Calculations on orthorhombic TaNb3Au (Cmmm) with r2SCAN+SOC (remark: doubtful: it includes the strain energy of another functional's geometry) yield an E_mix (ref. Ta4Au and Nb4Au, both Fmmm) of -11.39 meV per atom.